Simulation summary

compound  symmetry  system  method  remark  result
cubic GaAs  -  selenium–tin defect pair (Se_As–Sn_Ga), charge 0, atom: Sn with 3 As at 2.68 to 2.69 Å and 1 Se at 3.17 Å, part of the defect  PBEsol ΔSCF on r2SCAN geometries  such values missed their lab check, which had only other elements; one k-point can split like atoms by about 0.3 eV  Sn 3d XPS chemical shift vs. Sn on the Ga site (q = +1) -1.19 eV
monoclinic HfO2  P21/c, #14  magnesium–tin defect pair (Mg_Hf–Sn_Hf), charge -2, atom: Sn with 7 O at 2.05 to 2.47 Å, part of the defect  r2SCAN ΔSCF  such values missed their lab check, which had only other elements  Sn 3d XPS chemical shift vs. Sn on the Hf site (q = 0) -0.47 eV; initial-state contribution to the Sn 3d core-level shift relative to substitutional Sn on the Hf site in charge state 0 -0.49 eV; final-state screening term in ΔE_B(Sn 3d) relative to Sn_Hf(q = 0) 0.02 eV
α-quartz SiO2  -  tin–sodium defect pair (Sn_Si–Na_i), charge +1, atom: Sn with 4 O at 1.91 to 1.94 Å, part of the defect  PBEsol ΔSCF on r2SCAN geometries  such values missed their lab check, which had only other elements  Sn 3d XPS chemical shift vs. Sn on the Si site (q = 0) 0.92 eV